Calculated properties

compound, symmetry, system, method, remark, result
hexagonal FeCa3N3, "P63/m, #176", -, r2SCAN meta-GGA, -, mean phonon frequency (Ca) 202 cm-1; mean phonon frequency (Fe) 294 cm-1; mean phonon frequency (N) 404 cm-1
tetragonal NiMg7O8, "P4/mmm, #123", -, r2SCAN+U, -, mean phonon frequency (Mg) 351 cm-1; mean phonon frequency (Ni) 232 cm-1; mean phonon frequency (O) 448 cm-1
C12H4F6, C2/c, -, r2SCAN+rVV10, -, vibrational free energy (50 K) 164 meV/atom; vibrational free energy (100 K) 163 meV/atom; vibrational free energy (200 K) 156 meV/atom; vibrational free energy (298 K) 146 meV/atom; vibrational free energy (600 K) 91 meV/atom; vibrational free energy (1000 K) -24 meV/atom
trigonal Bi2Ca2Ba, "P-3m1, #164", -, r2SCAN and r2SCAN+rVV10, -, electronic permittivity 7.83; ionic permittivity 5.36; refractive index 2.80; birefringence 0.071; reflectance below the gap 0.224; electronic polarisability 33.3 Å³ per formula unit
KLiS, P4/nmm, at 300 K, r2SCAN meta-GGA, -, cubic forces at classical thermal displacements percent of harmonic 21; four phonon percent of heat carrying phonons scattering 9; tunnelling percent of conductivity 4
hexagonal AlMgLa3Se7, "P63, #173", -, r2SCAN+rVV10 and r2SCAN, -, largest shear thickness coupling k2 19.3 %; largest clamped film e31f 1.34 C/m²; largest harvesting figure 8.7 GPa
orthorhombic ZnErRbTe3, "Cmcm, #63", for T = 300 K, r2SCAN+rVV10, -, lattice thermal conductivity 1.2 W/(m K); isotopically pure lattice thermal conductivity 1.2 W/(m K); lattice thermal conductivity in 100 nm grains 0.97 W/(m K); lattice thermal diffusivity 0.99 mm²/s; isochoric heat capacity 1.22 MJ/(m³ K); heat capacity weighted anharmonic linewidth percent of frequency 2.2
tetragonal RhNb2Zr2, "I4/mmm, #139", -, r2SCAN meta-GGA, -, plasma energy 4.6 eV; root mean square Fermi speed 0.40 ×10⁶ m/s; coupling weighted logarithmic mean phonon energy 16 meV; coupling weighted root mean square phonon energy 18 meV; lambda times mean square phonon energy 230 meV²; phonon energy below which half of lambda lies 18 meV
rhombohedral As2Se3 (arsenic triselenide), "R-3m, #166", electrons in the conduction band, r2SCAN+SOC, "The undoped crystal's own electrons and holes change the coefficient by 10 μV/K or more up to 10¹⁸ per cm³ at 600 K and up to 10¹⁹ at 900 K, and the second set's often at heavier doping and lower temperature too. Those values hang on the gap, and on giving electrons and holes the same relaxation time. r2SCAN usually makes a gap too narrow. HSE06 gives these bands a gap of 0.74 eV", Seebeck coefficient at 600 K (doping 1e+18 per cm³) -436 μV/K; Seebeck coefficient at 600 K (doping 1e+19 per cm³) -323 μV/K; Seebeck coefficient at 600 K (doping 1e+20 per cm³) -167 μV/K; Seebeck coefficient at 600 K (doping 1e+21 per cm³) -89 μV/K
tetragonal Mg2SiSe4, "I-42m, #121", -, r2SCAN and r2SCAN+rVV10, signs depend on the cell's orientation, electrons' part of the Pockels coefficient (r41) -1.51 pm/V; electrons' part of the Pockels coefficient (r63) -1.52 pm/V
tetragonal BeCdO2, "I-42d, #122", -, r2SCAN meta-GGA, -, isochoric specific heat at 298 K 0.452 J/(g K)
tetragonal RbFeF4 (rubidium tetrafluoroferrate(III)), "P4/mbm, #127", -, r2SCAN+U, -, energy of formation -2.8 eV per atom